Calculated properties

Crystal & System & Theory & Remark & Electron barrier shift ΔΦ$_{e}$ at the upper interface (nonstoichiometric minus stoichiometric) [eV] \\
\hline
shorted metal-ferroelectric-metal structure of Pca2_1 Hf$_{0.5}$Zr$_{0.5}$O$_{2}$(001) with Mo(110) as top and bottom electrodes & 8 cation planes thick, ordered alloy, bcc Mo strained to fit the film, abrupt single-domain model, polarization counted from cubic fluorite, with Hf in place of all the outermost cations at its top interface, polarized away from the top interface & RPBE on r2SCAN+rVV10 geometries & not checked against measurements & -0.04 \\
a shorted capacitor of wurtzite AlN (0001) between Pt(111) electrodes & 8 cation planes thick, fcc Pt strained to fit the film, single domain, with 1/3 O added for each outermost cation at its top interface, polarized away from the top interface & RPBE on r2SCAN+rVV10 geometries & not checked against measurements; an electrode reconstructed; an interface reacted; an electrode reconstructed in the reference capacitor & -0.14 \\
(001)-oriented polar orthorhombic ZrO$_{2}$ (space group Pca2_1) between short-circuited titanium-terminated TiN(111) electrodes & 8 cation planes thick, rock-salt TiN strained to fit the film, abrupt single-domain model, polarization counted from cubic fluorite, with 1/2 O added and 1/2 H added for each outermost cation at its top interface, polarized away from the top interface & LDA on r2SCAN+rVV10 geometries & not checked against measurements; a band edge is near the Fermi level in r2SCAN+rVV10, so carriers may spill into the film; electrons in the film probably pin an interface's barrier; a band edge is near the Fermi level in r2SCAN+rVV10, so carriers may spill into the film in the reference capacitor; electrons in the film probably pin an interface's barrier in the reference capacitor & 0.01 \\
a shorted capacitor of wurtzite Al0.67Sc0.33N (0001) between W(110) electrodes & 8 cation planes thick, ordered alloy with zigzag chains of the rarer cation, bcc W strained to fit the film, abrupt single-domain model, with 2/3 N added for each outermost cation at its top interface, polarized away from the top interface & RPBE on r2SCAN+rVV10 geometries & not checked against measurements; an electrode reconstructed & 0.86 \\
(001)-oriented polar orthorhombic Hf$_{0.5}$Zr$_{0.5}$O$_{2}$ (space group Pca2_1) between short-circuited oxygen-terminated RuO$_{2}$(100) electrodes & 8 cation planes thick, ordered alloy, rutile RuO2 strained to fit the film, abrupt single-domain model, polarization counted from cubic fluorite, with 1/2 O added for each outermost cation at its top interface, polarized toward the top interface & r2SCAN+rVV10 & not checked against measurements; sensitive to spin in the reference capacitor; the reference film became distorted at an interface & 1.95 \\